Calculated properties

At the HSE06 level, a defect pair of a N-site vacancy and a Be-for-Al substitution (V$_\text{N}$–Be$_\text{Al}$) in w-aluminum nitride (charge -1, spin 1/2, about Cs symmetry, nucleus: Al with 3 N at 1.90 to 1.91 Å, with the most spin) (remark: the isotropic part lacks core polarization) shows an a$_{iso}$(²⁷Al) of 451 MHz and an axial part b of the aluminum-27 hyperfine interaction (A∥ = A$_{iso}$ + 2b) of 24.5 MHz.

According to DD-PBE0 on HSE06 geometries, a defect pair of a Cl-for-O substitution and a Ca-for-Al substitution (Cl$_\text{O}$–Ca$_\text{Al}$) in alpha-alumina (R-3c) (charge +2, spin 1, about C1 symmetry, nucleus: Al with 6 O at 1.80 to 2.11 Å, 5.9 Å from the atom with the most spin) (remark: the isotropic part lacks core polarization) has an a$_{iso}$(²⁷Al) of -14.8 MHz and an axial part b of the aluminum-27 hyperfine interaction (A∥ = A$_{iso}$ + 2b) of 0.41 MHz.